DFT results

Ba2CoF6 (I4/mmm); r2SCAN+U and HSE06; static permittivity: 14
Ba3In2MoO9 (Immm); r2SCAN; mean phonon frequency (Ba): 97 cm-1; mean phonon frequency (In): 184 cm-1; mean phonon frequency (Mo): 270 cm-1; mean phonon frequency (O): 369 cm-1